According to r²SCAN+rVV10, a gain peak (mostly the antisymmetric deformation of CH3 bonded to C) in the infrared difference spectrum (after less before, reacting groups only, field normal to the surface, 20 cm-1 line width) of the step Si-H* + Hf(NEtMe)4 → Si-NEtMe* + HfH(NEtMe)3 on Si(100)-(2×1), with one H on each dimer atom (1.2 nm² cell) (remark: not checked against measurements; this method's intensities are noisy on Si and Ge, and weak ones by twofold or more; the product may have lower forms) has a height-matched single-line IR intensity gained per simulation cell of 6.3 km/mol.

According to r²SCAN+rVV10, a gain peak (mostly the symmetric C-H stretch of CH3 bonded to In) in the infrared difference spectrum (after less before, reacting groups only, field normal to the surface, 20 cm-1 line width) of the step O-H* + InMe3 → O-InMe2* + CH4 on Q³ α-cristobalite SiO2(101) surface (4.9 SiOH nm⁻²) (1.6 nm² cell) (remark: not checked against measurements; the product may have lower forms) has a height-matched single-line IR intensity gained per simulation cell of 2.9 km/mol.

At the r²SCAN+rVV10 level, a gain peak (mostly the antisymmetric C-H stretch of CH2 bonded to C and S) in the infrared difference spectrum (after less before, reacting groups only, field normal to the surface, 20 cm-1 line width) of the step EtSH → SEt* + H* (EtSH dissociates at a bond to H) on Cu(111) with no preadsorbed species (0.9 nm² cell) (remark: not checked against measurements; the product may have lower forms) shows a height-matched single-line IR intensity gained per simulation cell of 14 km/mol.

According to r²SCAN+rVV10, a gain peak (mostly the bend of NH bonded to two Si) in the infrared difference spectrum (after less before, reacting groups only, field normal to the surface, 20 cm-1 line width) of the step N-H* + Hf(NMe2)4 → N-Hf(NMe2)3* + HNMe2 on NH2/NH-terminated β-Si3N4(0001) (6.0 NH2 nm⁻², 6.0 NH nm⁻²) (1.5 nm² cell) (remark: not checked against measurements; the product may have lower forms) has a height-matched single-line IR intensity gained per simulation cell of 32 km/mol.